First-principles data

(010) La$_{4}$RuAu$_{3}$ surface in Pm, La$_{2}$Au$_{2}$-terminated, with La$_{2}$RuAu beneath and, on the other side, La$_{2}$RuAu-terminated, with La$_{2}$Au$_{2}$ beneath; DFT-r2SCAN; average surface energy: 0.91 J/m^2; mean tensile surface stress averaged over in-plane directions: 0.8 N/m
(101) Ta$_{5}$B$_{2}$P surface in I4/mcm, terminated by half a plane of Ta, with P beneath and, on the other side, terminated by half a plane of Ta, with B beneath; DFT-r2SCAN; average surface energy: 3.33 J/m^2; mean tensile surface stress averaged over in-plane directions: 3.1 N/m
molybdenum triboride (MoB$_{3}$) in R-3m, (0001) surface plane, Mo-terminated, with 3 B beneath and, on the other side, terminated by 3 B, with Mo beneath; DFT-r2SCAN; average surface energy: 3.83 J/m^2; mean tensile surface stress averaged over in-plane directions: 1.0 N/m
HoCu4Cd in F-43m, (100) surface, ending in Ho over 2 Cu and, on the other side, ending in 2 Cu over Cd; DFT-r2SCAN; average surface energy: 1.60 J/m^2; mean tensile surface stress averaged over in-plane directions: 1.6 N/m
(11-21) YMgAg surface in P-62m, MgAg-terminated, with Y beneath and, on the other side, terminated by 2 Ag, with 2 Y beneath; DFT-r2SCAN; average surface energy: 1.03 J/m^2; mean tensile surface stress averaged over in-plane directions: 0.3 N/m
(0001) La$_{6}$FeGe$_{2}$S$_{14}$ surface in P3, terminated by half a plane of S, with La$_{3}$S$_{3}$ beneath and, on the other side, terminated by half a plane of S, with S beneath; DFT-r2SCAN; average surface energy: 0.69 J/m^2; mean tensile surface stress averaged over in-plane directions: 1.4 N/m
(10-11) Mg$_{15}$Si surface in P-6m2, terminated by 4 Mg, with 4 Mg and Mg$_{3}$Si beneath and, on the other side, terminated by 4 Mg, with Mg$_{3}$Si beneath; DFT-r2SCAN; average surface energy: 0.70 J/m^2; mean tensile surface stress averaged over in-plane directions: 1.3 N/m
(11-1) ordered AgIn$_{0.5}$Ga$_{0.5}$TeSe surface in C2, Te-terminated, with Ga beneath and, on the other side, Ag-terminated, with Se beneath; r²SCAN+rVV10; average surface energy: 0.45 J/m^2; mean tensile surface stress averaged over in-plane directions: 0.1 N/m
(001) double perovskite NaPr$_{2}$IrO$_{6}$ surface, terminated by 1.5 O (out of 2 O), with NaIr beneath and, on the other side, terminated by 0.5 O (out of 2 O), with PrO, PrO, 2 O, NaIr, 2 O, PrO, PrO, 2 O and NaIr beneath; DFT-r2SCAN; average surface energy: 1.48 J/m^2; energy of filled surface states above the top of the valence band: 0.16 eV; mean tensile surface stress averaged over in-plane directions: 0.0 N/m
(102) Sc$_{2}$PtCuGa$_{4}$ surface in Amm2, Sc-terminated, with 2 Ga beneath and, on the other side, Sc-terminated, with Ga beneath; DFT-r2SCAN; average surface energy: 1.44 J/m^2; mean tensile surface stress averaged over in-plane directions: 1.9 N/m
(001) Sc$_{5}$AsSe$_{4}$ surface in Immm, terminated by half a plane of ScSe, with ScSe beneath and, on the other side, terminated by half a plane of ScSe, with Se beneath; DFT-r2SCAN; average surface energy: 0.78 J/m^2; mean tensile surface stress averaged over in-plane directions: 0.9 N/m
(110) Ti$_{3}$VC$_{3}$ surface in Cmcm, TiC-terminated, with TiC beneath and, on the other side, V-terminated, with TiC$_{2}$ beneath; DFT-r2SCAN; average surface energy: 2.77 J/m^2; mean tensile surface stress averaged over in-plane directions: 1.0 N/m
(001) Y$_{2}$PdAl$_{8}$ surface in P4/mmm, terminated by 2 Al, with Pd beneath and, on the other side, Al-terminated, with Y beneath; DFT-r2SCAN; average surface energy: 1.28 J/m^2; mean tensile surface stress averaged over in-plane directions: 1.9 N/m
TiFePt2 in I4/mmm, (001) surface, ending in TiFe over 2 Pt and, on the other side, ending in 2 Pt over TiFe; DFT-r2SCAN; average surface energy: 2.48 J/m^2; mean tensile surface stress averaged over in-plane directions: 1.4 N/m
Y4Ni3Cu in Pmm2, (011) surface, ending in Y over Y, Ni and Ni and, on the other side, ending in Ni over Cu; DFT-r2SCAN; average surface energy: 1.49 J/m^2; mean tensile surface stress averaged over in-plane directions: 0.7 N/m
YScPt2Ga4 in Amm2, (102) surface, ending in Y over 2 Ga and, on the other side, ending in Sc over Ga; DFT-r2SCAN; average surface energy: 1.49 J/m^2; mean tensile surface stress averaged over in-plane directions: 1.7 N/m
(111) ordered Hf$_{1.5}$Zr$_{0.5}$Ga surface in Fmm2, Hf-terminated, with Ga, Hf and Hf beneath and, on the other side, Zr-terminated, with Ga beneath; DFT-r2SCAN; average surface energy: 1.93 J/m^2; mean tensile surface stress averaged over in-plane directions: 2.1 N/m
(10-10) Zr$_{3}$Ni$_{2}$PdAl$_{3}$ surface in P-62m, Al-terminated, with Ni beneath and, on the other side, ZrPdAl-terminated, with Al beneath; DFT-r2SCAN; average surface energy: 2.04 J/m^2; mean tensile surface stress averaged over in-plane directions: 2.0 N/m
(10-10) YAg$_{2}$Zn$_{3}$ surface in P6/mmm, terminated by half a plane of Ag, with 2 Zn beneath and, on the other side, terminated by half a plane of Ag, with YZn beneath; DFT-r2SCAN; average surface energy: 1.24 J/m^2; mean tensile surface stress averaged over in-plane directions: 0.8 N/m
LaPt2Cu3 in Cmmm, (110) surface, ending in LaPt over Cu and, on the other side, ending in Cu over PtCu; DFT-r2SCAN; average surface energy: 1.56 J/m^2; mean tensile surface stress averaged over in-plane directions: 1.4 N/m
SrLaGa3 in Cmcm, (130) surface, ending in Ga over Ga and Sr and, on the other side, ending in Sr over La; DFT-r2SCAN; average surface energy: 1.02 J/m^2; mean tensile surface stress averaged over in-plane directions: 0.4 N/m
(001) ordered CuGaTe$_{1.5}$Se$_{0.5}$ surface in C2, Cu-terminated, with Te beneath and, on the other side, Te-terminated, with Ga beneath; r²SCAN+rVV10; average surface energy: 0.58 J/m^2; mean tensile surface stress averaged over in-plane directions: 0.3 N/m
(0001) As$_{8}$Te$_{9}$ surface in R-3m, Te-terminated, with As, Te, As, Te and As beneath and, on the other side, Te-terminated, with As, Te, As, Te, Te, As, Te, As, Te and As beneath; r²SCAN+rVV10; average surface energy: 0.18 J/m^2; cleavage energy: 22.3 meV/Å^2; mean tensile surface stress averaged over in-plane directions: 0.2 N/m
(310) ZnBe$_{3}$Se$_{4}$ surface in P-43m, terminated by Zn (out of ZnBeSe$_{2}$), with Se (out of Be$_{2}$Se$_{2}$), ZnBeSe (out of ZnBeSe$_{2}$), BeSe$_{2}$ (out of Be$_{2}$Se$_{2}$) and ZnBeSe$_{2}$ beneath and, on the other side, terminated by Be (out of Be$_{2}$Se$_{2}$), with Se (out of ZnBeSe$_{2}$), Be$_{2}$Se (out of Be$_{2}$Se$_{2}$), BeSe$_{2}$ (out of ZnBeSe$_{2}$) and Be$_{2}$Se$_{2}$ beneath; DFT-r2SCAN; average surface energy: 0.75 J/m^2; depth of empty surface states below the conduction band minimum: 0.36 eV; mean tensile surface stress averaged over in-plane directions: -0.2 N/m